We ran ωB97X-D3(BJ) on Pt(CH<sub>3</sub>)<sub>2</sub>(cod)(g) + BCl<sub>3</sub>(g) → Pt(CH<sub>3</sub>)(cod)Cl(g) + BCl<sub>2</sub>CH<sub>3</sub>(g) (cod: 1,5-cyclooctadiene) and found that its length of the reacting Pt–C bond in the first reactant is 2.06 angstrom, its MBO(Pt–C) for the reacting bond in the first reactant is 0.93, its Hirshfeld atomic charge on platinum in reactant 1 is 0.36 e, its separation between the B and Cl atoms of the second reactant's reacting bond is 1.74 angstrom, its Mayer bond index for the B-Cl bond that reacts in the second reactant is 1.33 and its B Hirshfeld charge (reactant 2) is 0.16 e.
We ran a mean-field microkinetic model on rev-vdW-DF2 (worse than guessing on published processes) on thermal ALD of NiAl on Al-terminated NiAl(100) from Ni(Me-amd)2, then Al(N(CH3)2)3, then H2 (doses: 10 Pa for 2 s then 100 Pa for 10 s then 100 Pa for 10 s, with 5 s purges, Me-amd: N,N'-dimethylacetamidinate) (remark: this model missed its lab check; growth from the precursor alone may be false; the precursor already loosens a ligand as it lands; the model has no sink for the precursor's carbon, so any that stays limits growth; saturation is unsure, as dense layers rebuild the surface; by-products leave only because the model's crowding weakens their binding; unlimited, CVD-like growth from an endless supply of gas, off the film's composition, with solid C favoured; the amount may depend on the film's assumed reach; the co-reactant alone keeps depositing its own metal) and found that its net Al growth per cycle at 400 °C is 120 atoms/nm² and its net Ni growth per cycle at 400 °C is 35 atoms/nm².
We ran HSE06 ΔSCF on r2SCAN+rVV10 geometries on a surface Ga atom (bonded to 3 O, and to F of the adsorbate; 0.1 Å below the adsorbate-free surface's top heavy atom) beside reacted SiF4 (split into F3Si (on Ga and O) and F (on Ga)) on bare (010) face of beta-Ga<sub>2</sub>O<sub>3</sub> (coverage 0.73 per nm²) (remark: its lab check passed, but had no case like this; the surface is metastable, as it has a lower form; its calibration, in a metal, may not carry over; other products may be lower) and found that its Ga 2p3/2 core ionization energy (relative to the vacuum level of the surface with no adsorbate, calibrated using one experimental peak) is 1123.36 eV.
We ran RPBE on rescaled r2SCAN geometries on a free-standing 0.93 nm thick (0001) film of Ti (space group P6<sub>3</sub>/mmc) (4 atomic layers) (remark: the relaxation wasn't fully converged; functionals differ widely on its moments) and found that its density of states at the Fermi level is 1.70 states/(eV atom).
When an O atom (bonded to 2 Ga and 1 Zn; to 2 Ga and 2 Zn without the defect; 2.72 Å from the defect) at an O vacancy (charge 0; the missing O was bonded to 4 Zn; nearest metals Zn at 1.8 Å, Zn at 1.8 Å, Zn at 1.9 Å, Zn at 3.0 Å and Ga at 3.3 Å) in amorphous Ga-Zn oxide (Ga:Zn = 1:1) is calculated with LAK on r2SCAN geometries (remark: such values missed their lab check; a learned potential made the glass), the ¹⁷O quadrupole coupling C_Q (eQV_zz/h) is -3.24 MHz.
When the recoil ejection of O from the surface of TiN(100) with 2 O substituted for each N at 2.8 per nm², from the bare surface (kick along the outward normal to the O atom, which has 1 O-Ti bond to the surface and is outermost, 0.71 nm² cell at 0 K, one trajectory after a recoil of 8.519 eV) is calculated with r2SCAN molecular dynamics, the outward z-displacement of O at time 5.66 fs is 0.53 angstrom, the outward z-displacement of O at time 12.96 fs is 1.06 angstrom, the outward z-displacement of O at time 20.58 fs is 1.50 angstrom, the outward z-displacement of O at time 31.89 fs is 2.03 angstrom, the outward z-displacement of O at time 45.88 fs is 2.56 angstrom and the outward z-displacement of O at time 59.19 fs is 3.01 angstrom.
We ran PBEsol with a finer k-mesh on r2SCAN+rVV10 geometries on an orthorhombic (Pca2_1) HfO<sub>2</sub>(001) ferroelectric capacitor with W(110) electrodes at zero bias (8 cation planes thick, bcc W strained to fit the film, abrupt single-domain model, polarization counted from cubic fluorite, with 1/2 O added and 1/2 H added for each outermost cation at its top interface, polarized toward the top interface) (remark: the same calculation in HSE06 missed its lab check) and found that its electron barrier Φ<sub>e</sub> at the interface with negative bound polarization charge is 1.56 eV, its n-type SBH (polarization into the interface) is 1.82 eV, its hole injection barrier at the electrode from which the polarization points away is 2.82 eV and its hole SBH at the interface on the head side of the polarization vector is 2.57 eV.
We ran LC-ωPBE-D3(BJ)/SMD//B3LYP-D4 on Al–Sb bond cleavage in AlCl2(H2O)-SbH2 (a cluster model of AlSb) by HBr in aqueous solution (direct mechanism with no adduct intermediate, 3 additional explicit waters, preformed etchant complex at 1 mol/L) (remark: this method missed its lab check; the change with temperature is unreliable; the metal has fewer neighbors than in many solids, so may react far more easily than its film; the metal may hold too few waters; ωB97M-V's barriers on metals are below measured ones) and found that its log10 k (Eyring, per bond, k in s⁻¹, 80 °C, 1 M preassociated etchant) is 5.7.
We ran HSE06 ΔSCF on r2SCAN+rVV10 geometries on a surface Hf atom (bonded to 3 O and 4 F, and to N of the adsorbate; 2.6 Å below the adsorbate-free surface's top heavy atom) beside intact adsorbed Hf(NMe2)4 on amorphous HfO<sub>2</sub> with 6.7 F atoms/nm² (coverage 0.84 per nm²) (remark: its lab check passed, but had no case like this; one small patch, and a learned potential made the glass; the surface is metastable, as it has a lower form; less sure for a transition metal in a compound) and found that its Hf 4f7/2 binding energy shift relative to the substrate peak is 0.67 eV.
When an ordered monolayer of the carboxylic acid C12H25NO2 (R-COOH → RCOO* + H*, R = 11-aminoundecyl, H* on a surface anion) on unpassivated (110) face of rutile-structured SnO<sub>2</sub> (3.11 molecules per nm², 2 per cell) is calculated with optB88-vdW on rev-vdW-DF2 geometries (remark: not checked against measurements; sensitive to the slab's thickness), the reaction energy per molecule relative to the uncoated surface and gas-phase molecules (negative = favorable) is -3.71 eV.
We ran HISS on O vacancy in the vicinity of the a-SiO<sub>2</sub>/a-ZrO<sub>2</sub> interface (4.0 Å into the amorphous ZrO2 from interface 2, at a site bonded to 3 Zr, Fermi level at the VBM of amorphous ZrO2, against O2 molecules) (remark: one site in one model; not checked against measurements) and found that its formation energy for a defect charge of +1 is 2.28 eV, its formation energy for a defect charge of 0 is 6.40 eV and its formation energy for a defect charge of -1 is 11.84 eV.
We ran r2SCAN+rVV10 on Mo at the Al site near the interface of a-Al<sub>2</sub>O<sub>3</sub> on ML MoS<sub>2</sub> (2.3 Å into the amorphous Al2O3 from interface 1, at a site bonded to 4 O, Fermi level at the VBM of monolayer MoS2, against bcc Mo and fcc Al) (remark: one site in one model; not checked against measurements) and found that its formation energy for a defect charge of +1 is 3.66 eV and its formation energy for a defect charge of 0 is 5.82 eV.
We ran DFT (r2SCAN) on an O atom (bonded to 3 Ga; 3.66 Å from the defect) at interstitial H (charge -1; as a hydroxyl; nearest metals Ga at 2.3 Å, Ga at 2.5 Å, Ga at 2.6 Å, Ga at 2.7 Å and Ga at 2.9 Å) in amorphous In-Ga oxide (In:Ga = 1:5) (remark: not checked against measurements; a learned potential made the glass; metals trap two of the electrons, and in HSE06 such forms are almost never as stable as charge +1; includes a lasting rearrangement of the glass; without the cell's charged background, about 0.2 eV higher per unit of positive charge; with the core hole its sign may differ) and found that its initial-state oxygen 1s core-electron binding energy minus its mean value in the film without defects is -0.12 eV and its initial-state O 1s core-level shift (CLS) from the same atom's binding energy in the pristine structure is -0.64 eV.
When an Al-for-Zr substitution paired with a N-for-O substitution in HfZrO<sub>4</sub> (space group Pc) (polar orthorhombic phase, Hf and Zr in alternate (001) planes, charge +1, spin 1/2, on the O site with 1 Hf and 2 Zr at a mean 2.11 Å, about C1 symmetry, nucleus: Hf with 6 O at 2.03 to 2.20 Å and 1 N at 2.34 Å, 2.34 Å from the atom with the most spin) is calculated with DD-PBE0 on HSE06 geometries (remark: the isotropic part lacks core polarization), the isotropic component of the ¹⁷⁷Hf hyperfine tensor is -15.2 MHz and the ¹⁷⁷Hf anisotropic hyperfine parameter b (A∥ = a + 2b) is -0.63 MHz.
When sodium-doped HfO<sub>2</sub> in the polar Pca2_1 phase, Na on 6.25% of cation sites with compensating V_O on 4.69% of O sites (stress-free, one quasi-random Hf30Na2O61 cell, lowest unconstrained path found for polarization reversal in 32 formula units) is calculated with HSE06 on r2SCAN+rVV10 geometries (remark: not checked against measurements; the path passes a structure below both polar states), the polarization switching barrier is 6.6 meV per formula unit.
We ran DFT (r2SCAN) on Mg segregant at the coincidence interface between Mo(110) and β-Si<sub>3</sub>N<sub>4</sub>(0001) (one solute atom per 1.05 nm², matched at 15:2 surface cells, rotated by 19.5°, Si3N4 strained by 3.6% and 1.5%) (remark: this method missed its lab check; an idealized interface, with no sites tried inside the Si3N4; the fracture surfaces are metastable; the parted face has a broken bond, near which the guest sits; includes a transfer of charge that parted faces wouldn't have) and found that its solute-induced change in the work of separation per solute atom in the Rice-Wang model, solute on the Si<sub>3</sub>N<sub>4</sub> side after fracture (negative = embrittling) is -2.67 eV and its change in interfacial work of separation ΔW<sub>sep</sub> per area, solute on the Si<sub>3</sub>N<sub>4</sub> side after fracture is -0.41 J m-2.
When the reaction Si-N + H2 → Si-H + H-N of one molecule with one Si-N bond in amorphous phase of Hf<sub>2</sub>Si<sub>2</sub>O<sub>5</sub>N<sub>2</sub> (at one 1.68 Å bond picked as typical, with the attacked Si bonded to 2 O and 2 N, and the leaving N to 2 Si and 1 Hf at angles of 126° and 134° to the bond) is calculated with PBE0-D3(BJ) on r2SCAN+rVV10 geometries (remark: not checked against measurements; a learned potential made the glass; the search is unsure in glasses with a metal), the pre-reactive complex energy relative to the separated reactants (free molecule and empty glass) is 0.84 eV.
When a Cl atom (bonded to Si, and to Ir of the surface) of intact adsorbed SiMe2Cl2 on bare Ir(111) (coverage 0.98 per nm²) is calculated with r2SCAN ΔSCF on r2SCAN+rVV10 geometries (remark: not checked against measurements; at best metastable, as a reacted form is lower), the core-level Cl 2p3/2 binding-energy shift (relative to Cl bonded to Si in gaseous SiMe2Cl2, after adding the adsorbate-free surface's work function) is -0.94 eV, the initial-state part of the Cl 2p3/2 shift (relative to Cl bonded to Si in gaseous SiMe2Cl2, after adding the adsorbate-free surface's work function) is 1.68 eV and the final-state (screening) part of the Cl 2p3/2 shift (relative to Cl bonded to Si in gaseous SiMe2Cl2, after adding the adsorbate-free surface's work function) is -2.62 eV.
We ran DFT-PBEsol on the band of the Mo-Cl stretch of Cl bonded to Mo (one mode per cell) at the reacting site after the step MoO2Cl2 → MoO2Cl* + Cl* on bare Pt(111) (1.1 nm² cell) (remark: such values missed their lab check in r2SCAN+rVV10; the product may have lower forms) and found that its ν̃_harm is 414 1/cm.
When an In atom (bonded to 6 O at 2.07 to 2.57 Å) in amorphous indium zinc oxide with an atomic In:Zn ratio of 2:1 (defect-free, quenched sample 4) is calculated with DFT (r2SCAN) (remark: such values missed their lab check, which had only other elements; a learned potential made the glass; the sign means little, as η is near 1), the ¹¹⁵In quadrupolar coupling constant C_Q is 172 MHz and the quadrupolar asymmetry is 0.94.
When an N atom (bonded to 2 C and Si) of intact adsorbed SiH(NMe2)3 on adsorbate-free cubic-phase TaN(100) with structural distortion (coverage 0.65 per nm²) is calculated with r2SCAN on r2SCAN+rVV10 geometries (remark: the thin slab distorts; the surface is metastable, as it has a lower form), the net Bader charge of the nitrogen atom in the ground state is -1.53 e.
When the recoil ejection of Cl from the surface of H-terminated Si(110) (one H per surface Si) after addition of 3.2 HCl per nm² (kick along the outward normal to the Cl atom, which has 1 Cl-Si bond to the surface and is outermost, 1.25 nm² cell at 0 K) is calculated with RPBE on r2SCAN geometries (remark: the same calculation in r2SCAN missed its lab check on differences between elements' cohesive energies), the E<sub>removal</sub> (neutral Cl to infinite separation, unrelaxed) is 4.21 eV.
When a Mg-for-B substitution in BN (space group F-43m) (charge +1, spin 1, about C3v symmetry, nucleus: Mg with 4 N at 1.82 to 1.85 Å, part of the defect, 1.85 Å from the atom with the most spin) is calculated with PBEsol on HSE06 geometries (remark: probably depends on the cell's size; the isotropic part lacks core polarization), the isotropic HFCC of magnesium-25 is 3.12 MHz and the b(²⁵Mg) = (A∥ − a)/2 is 1.03 MHz.
We ran PBEsol on r2SCAN geometries on an excess Zn atom in non-crystalline Ru<sub>37</sub>Ta<sub>37</sub>N<sub>26</sub> (relaxed from the largest voids, mean over sites) (remark: the same calculation in r2SCAN missed its lab check; a learned potential made the glass; single hops understate the barrier to diffusion) and found that its lowest single-hop migration barrier is 1.07 eV and its E<sub>sol</sub> at the TS of the minimum-barrier hop (vs. bulk Zn) is 2.00 eV.
We ran HSE06 ΔSCF on r2SCAN+rVV10 geometries on a C atom (bonded to 3 H and O) of intact adsorbed MeOH on α-quartz SiO2(0001) with 9.7 F per nm² (coverage 0.70 per nm²) (remark: not checked against measurements) and found that its C 1s XPS chemical shift from C bound to 3 H and one O in gaseous methanol is 0.64 eV.
We ran rev-vdW-DF2 on an interstitial N atom beneath the ZrSi<sub>2</sub>(021) surface with Si termination (axes c < a < b, the most weakly bound atom of an adsorbed layer of 4.9 N atoms/nm² (3 per cell), with the others left on the surface, most stable site up to 2.58 Å deep) and found that its largest atomic displacement in the host lattice caused by all the cell's nitrogen atoms together is 0.50 angstrom and its total host strain energy E<sub>strain</sub> from all N atoms in the cell is 1.76 eV.
When a N-for-O substitution paired with an Y-for-Ti substitution in anatase TiO<sub>2</sub> (space group I4<sub>1</sub>/amd) (charge +1, spin 1/2, about Cs symmetry, nucleus: O with 1 N at 1.34 Å and 3 Ti at 2.03 to 2.66 Å, 1.34 Å from the atom with the most spin) is calculated with r2SCAN on HSE06 geometries, the C<sub>Q</sub>(¹⁷O) is -10.4 MHz and the integrated spin magnetization in the atom's Voronoi volume is 0.286 electrons.
We ran ωB97M-V/SMD//B3LYP-D4 with 12 explicit outer waters plus a DLPNO-CCSD(T) correction found without them on [InBr(H<sub>2</sub>O)<sub>5</sub>]²⁺ + Br⁻ = [InBr<sub>2</sub>(H<sub>2</sub>O)<sub>4</sub>]⁺ + H<sub>2</sub>O in aqueous solution (remark: the same calculation in ωB97M-V/SMD missed its lab check; the method's mean absolute error on like measurements is 2.3 log units) and found that its binding constant expressed as log10 K at 25 °C is 2.6.
When hydrolysis of the Si–N bond in the silicon nitride cluster model Si(OH)<sub>3</sub>-NHSiH<sub>3</sub> by water in aqueous solution (6 further explicit waters, in pure water, associative path) is calculated with r2SCAN-D4/SMD//B3LYP-D4 (remark: this method missed its lab check; ωB97M-V's Si-N barriers are far below those from measured etch rates), the overall free-energy barrier ΔG‡ (25 °C, largest climb from the reactants or any earlier minimum) is 59.8 kJ/mol and the log10 of the per-bond transition state theory rate in s⁻¹ at 25 °C in pure H2O is 2.3.
When diffusion of Cl along the Σ11 (113)[1-10] symmetric tilt GB in fcc Rh is calculated with RPBE (remark: the same calculation in r2SCAN missed its lab check), the activation enthalpy of diffusion in the [1-10] direction, including any defect formation enthalpy is 2.01 eV, the activation enthalpy of diffusion in the [33-2] direction, including any defect formation enthalpy is 2.52 eV, the minimum activation energy over directions, referenced to bulk diffusion is -0.58 eV and the activation energy in the easiest direction minus the bulk value, plus the segregation energy is -1.31 eV.
When the reaction N-H* + Ti(OMe)4 → N-Ti(OMe)3* + MeOH (first ligand exchange) on (0001)-oriented beta-Si<sub>3</sub>N<sub>4</sub> with surface concentrations of 6.0 NH<sub>2</sub>/nm2 and 6.0 NH/nm2 (1.50 nm² cell) is calculated with r2SCAN+rVV10, the zero-point vibrational energy (ZPVE) correction to the barrier from the adsorbed state is -0.14 eV, the ΔZPE‡ relative to the separated reactants is -0.09 eV, the zero-point energy correction to the adsorption energy before reaction is 0.05 eV and the zero-point contribution to the reaction energy, with reactants and products each at infinite separation is -0.03 eV.
We ran DFT (r2SCAN) on an O atom (bonded to 4 In; 3.38 Å from the defect) at interstitial H (charge +1; as a hydroxyl; nearest metals In at 2.3 Å, In at 2.6 Å, In at 2.7 Å, In at 2.7 Å and Ga at 3.0 Å) in amorphous indium gallium oxide with an atomic In:Ga ratio of 2:1 (remark: such values missed their lab check; a learned potential made the glass) and found that its ¹⁷O quadrupole coupling C_Q (eQV_zz/h) is 1.89 MHz and its quadrupolar asymmetry is 0.31.